Computed values

crystal  space group  system  theory  remark  result
CaLaMn4As4  P4/mmm, no. 123  -  SevenNet-0 (machine-learned potential)  -  shear modulus (Hill average) 17.38 GPa; Young's modulus (Hill average) 46.72 GPa; elastic constant C11 73.55 GPa; elastic constant C12 25.85 GPa; elastic constant C13 47.45 GPa; elastic constant C33 64.57 GPa
Nb5Au  C2/m, no. 12  -  PET-MAD-S 1.6 (machine-learned potential)  -  shear modulus (Hill average) 46.60 GPa; Young's modulus (Hill average) 126.7 GPa; Poisson's ratio (Hill average) 0.359; longitudinal speed of sound in a polycrystal 4.568 km/s; transverse speed of sound in a polycrystal 2.143 km/s; elastic Debye temperature 273.8 K
ordered PdS0.5Se0.5  P-4m2, no. 115  -  SevenNet-0 (machine-learned potential)  -  shear modulus (Hill average) 11.67 GPa; Young's modulus (Hill average) 33.47 GPa; elastic constant C11 99.22 GPa; elastic constant C12 58.24 GPa; elastic constant C13 94.38 GPa; elastic constant C33 170.5 GPa
Co2Ag2Cu  I4mm, no. 107  -  PET-OMat-S (machine-learned potential)  -  shear modulus (Hill average) 35.94 GPa; Young's modulus (Hill average) 97.97 GPa; elastic constant C11 167.5 GPa; elastic constant C12 72.98 GPa; elastic constant C13 113.9 GPa; elastic constant C33 138.1 GPa
K2PdO2  Immm, no. 71  -  r²SCAN  -  shear modulus (Hill average) 21.37 GPa; Young's modulus (Hill average) 57.72 GPa; Poisson's ratio (Hill average) 0.350; longitudinal speed of sound in a polycrystal 4.565 km/s; transverse speed of sound in a polycrystal 2.191 km/s
ordered Sr0.25Ca0.75Po  Pm-3m, no. 221  -  PET-MAD-S 1.6 (machine-learned potential)  -  shear modulus (Hill average) 24.08 GPa; Young's modulus (Hill average) 59.31 GPa; elastic constant C11 79.94 GPa; elastic constant C12 15.31 GPa; elastic constant C44 19.74 GPa; Poisson's ratio (Hill average) 0.232
Al3Ga3P2As4  P3m1  -  GFN1-xTB (tight binding)  -  shear modulus (Hill average) 32.33 GPa; Young's modulus (Hill average) 82.46 GPa; elastic constant C11 109.8 GPa; elastic constant C12 43.45 GPa; elastic constant C13 29.23 GPa; elastic constant C33 126.7 GPa
K4Na2SbBi  P-6m2  -  PET-MAD-S 1.6 (machine-learned potential)  -  shear modulus (Hill average) 9.93 GPa; Young's modulus (Hill average) 23.83 GPa; elastic constant C11 29.86 GPa; elastic constant C12 7.13 GPa; elastic constant C13 5.76 GPa; elastic constant C33 23.20 GPa
InSbO4  Cmmm, no. 65  -  GGA-PBEsol  -  shear modulus (Hill average) 75.48 GPa; Young's modulus (Hill average) 198.0 GPa; Poisson's ratio (Hill average) 0.312; longitudinal speed of sound in a polycrystal 6.420 km/s; transverse speed of sound in a polycrystal 3.357 km/s; elastic Debye temperature 482.8 K
Li8In  I4/mmm, no. 139  -  PET-OMat-S (machine-learned potential)  doubtful: it relaxed to a cell whose proportions differ from the given one's by over 8%  shear modulus (Hill average) 6.61 GPa; Young's modulus (Hill average) 17.62 GPa; elastic constant C11 38.51 GPa; elastic constant C12 -2.12 GPa; elastic constant C13 15.03 GPa; elastic constant C33 24.99 GPa
Cu3Ag  Pmmn, no. 59  -  PET-OMat-S (machine-learned potential)  -  shear modulus (Hill average) 29.19 GPa; Young's modulus (Hill average) 81.19 GPa; Poisson's ratio (Hill average) 0.391; longitudinal speed of sound in a polycrystal 4.182 km/s; transverse speed of sound in a polycrystal 1.773 km/s; elastic Debye temperature 251.6 K
Li2Nb2SeS5  Cm  -  SevenNet-0 (machine-learned potential)  -  shear modulus (Hill average) 13.97 GPa; Young's modulus (Hill average) 37.94 GPa; Poisson's ratio (Hill average) 0.358; longitudinal speed of sound in a polycrystal 3.958 km/s; transverse speed of sound in a polycrystal 1.863 km/s; elastic Debye temperature 237.7 K
Pb2SnSTeSe  Cm  -  GGA-PBEsol  -  shear modulus (Hill average) 24.89 GPa; Young's modulus (Hill average) 62.65 GPa; Poisson's ratio (Hill average) 0.258; longitudinal speed of sound in a polycrystal 3.189 km/s; transverse speed of sound in a polycrystal 1.820 km/s; elastic Debye temperature 197.3 K
IrPd2  Pnma, no. 62  -  PET-OMat-S (machine-learned potential)  -  shear modulus (Hill average) 72.80 GPa; Young's modulus (Hill average) 194.5 GPa; Poisson's ratio (Hill average) 0.336; longitudinal speed of sound in a polycrystal 4.439 km/s; transverse speed of sound in a polycrystal 2.206 km/s; elastic Debye temperature 299.0 K
Co4As4Te3Se  R3, no. 146  -  MACE-MPA-0 (machine-learned potential)  -  shear modulus (Hill average) 71.37 GPa; Young's modulus (Hill average) 176.7 GPa; elastic constant C11 201.0 GPa; elastic constant C12 57.50 GPa; elastic constant C13 73.80 GPa; elastic constant C33 199.7 GPa
Ca2HgO3  Immm, no. 71  -  r²SCAN  -  shear modulus (Hill average) 30.99 GPa; Young's modulus (Hill average) 85.56 GPa; Poisson's ratio (Hill average) 0.381; longitudinal speed of sound in a polycrystal 4.962 km/s; transverse speed of sound in a polycrystal 2.179 km/s
NaCl-type UBi  -  -  r²SCAN  doubtful  shear modulus (Hill average) 28.04 GPa; Young's modulus (Hill average) 71.28 GPa; elastic constant C11 141.2 GPa; elastic constant C12 7.14 GPa; elastic constant C44 14.21 GPa; Poisson's ratio (Hill average) 0.271
GaBSi4Sb2  I-4, no. 82  -  PET-MAD-S 1.6 (machine-learned potential)  -  shear modulus (Hill average) 50.52 GPa; Young's modulus (Hill average) 125.3 GPa; elastic constant C11 128.8 GPa; elastic constant C12 54.85 GPa; elastic constant C13 56.41 GPa; elastic constant C33 129.6 GPa
HgMgS2  R3m  -  PET-OMAD-S (machine-learned potential)  -  shear modulus (Hill average) 15.29 GPa; Young's modulus (Hill average) 42.09 GPa; elastic constant C11 83.99 GPa; elastic constant C12 48.50 GPa; elastic constant C13 41.17 GPa; elastic constant C33 82.93 GPa
HgCd6Te7  I-4m2  -  MACE-MPA-0 (machine-learned potential)  -  shear modulus (Hill average) 12.16 GPa; Young's modulus (Hill average) 32.53 GPa; elastic constant C11 54.05 GPa; elastic constant C12 17.68 GPa; elastic constant C13 28.93 GPa; elastic constant C33 42.37 GPa
BaP2HfO6  R-3, no. 148  -  MACE-MPA-0+D3(BJ) (machine-learned potential)  doubtful: it relaxed to a cell whose proportions differ from the given one's by over 8%  shear modulus (Hill average) 36.68 GPa; Young's modulus (Hill average) 94.76 GPa; elastic constant C11 138.5 GPa; elastic constant C12 29.28 GPa; elastic constant C13 61.76 GPa; elastic constant C33 99.78 GPa
Nb4Ta3Mo2  P-3m1  -  r²SCAN  -  shear modulus (Hill average) 46.47 GPa; Young's modulus (Hill average) 129.5 GPa; elastic constant C11 259.5 GPa; elastic constant C12 161.3 GPa; elastic constant C13 179.7 GPa; elastic constant C33 271.2 GPa
NiGe2SeTe2  I4/mmm  -  PET-OMat-S (machine-learned potential)  not the ground state  shear modulus (Hill average) 28.87 GPa; Young's modulus (Hill average) 71.75 GPa; elastic constant C11 78.10 GPa; elastic constant C12 50.31 GPa; elastic constant C13 7.10 GPa; elastic constant C33 133.5 GPa
Hg2CdSeTe2  P3m1, no. 156  -  Stillinger-Weber (force field)  -  shear modulus (Hill average) 18.17 GPa; Young's modulus (Hill average) 48.13 GPa; elastic constant C11 71.81 GPa; elastic constant C12 33.07 GPa; elastic constant C13 31.39 GPa; elastic constant C33 75.73 GPa
BaLa4Y4  I4/mmm, no. 139  -  SevenNet-0 (machine-learned potential)  -  shear modulus (Hill average) 5.35 GPa; Young's modulus (Hill average) 15.05 GPa; elastic constant C11 34.41 GPa; elastic constant C12 21.38 GPa; elastic constant C13 23.81 GPa; elastic constant C33 34.83 GPa
Mg2PdAl  P63/mmc, no. 194  -  PET-OMat-S (machine-learned potential)  -  shear modulus (Hill average) 42.99 GPa; Young's modulus (Hill average) 108.4 GPa; elastic constant C11 146.3 GPa; elastic constant C12 64.40 GPa; elastic constant C13 39.14 GPa; elastic constant C33 113.6 GPa
MgY2Ni4Si3  P-4m2, no. 115  -  PET-OMat-S (machine-learned potential)  -  shear modulus (Hill average) 44.60 GPa; Young's modulus (Hill average) 119.2 GPa; elastic constant C11 182.2 GPa; elastic constant C12 72.13 GPa; elastic constant C13 106.0 GPa; elastic constant C33 157.7 GPa
Mg2HfAl  P4/mmm, no. 123  -  MACE-MPA-0 (machine-learned potential)  -  shear modulus (Hill average) 48.73 GPa; Young's modulus (Hill average) 117.7 GPa; elastic constant C11 105.5 GPa; elastic constant C12 55.47 GPa; elastic constant C13 44.42 GPa; elastic constant C33 105.4 GPa
Ir5Pd  P4/mmm, no. 123  in the unit cell of Pt5Pd  PET-OMat-S (machine-learned potential)  -  shear modulus (Hill average) 123.3 GPa; Young's modulus (Hill average) 309.4 GPa; elastic constant C11 406.7 GPa; elastic constant C12 104.6 GPa; elastic constant C13 135.8 GPa; elastic constant C33 326.8 GPa
CaMgGe  P-62m, no. 189  -  PET-OMat-S (machine-learned potential)  -  shear modulus (Hill average) 38.35 GPa; Young's modulus (Hill average) 90.04 GPa; elastic constant C11 95.61 GPa; elastic constant C12 19.41 GPa; elastic constant C13 23.71 GPa; elastic constant C33 89.33 GPa
Nb6GaBi  Pm-3, no. 200  -  N12  doubtful: the cell is unstable against strain in DFT  shear modulus (Hill average) 59.02 GPa; Young's modulus (Hill average) 158.8 GPa; elastic constant C11 265.4 GPa; elastic constant C12 123.0 GPa; elastic constant C44 52.05 GPa; Poisson's ratio (Hill average) 0.345
Al2Se3  I41md, no. 109  -  PET-OMAD-S (machine-learned potential)  -  shear modulus (Hill average) 18.51 GPa; Young's modulus (Hill average) 44.90 GPa; elastic constant C11 69.77 GPa; elastic constant C12 8.08 GPa; elastic constant C13 11.15 GPa; elastic constant C33 40.28 GPa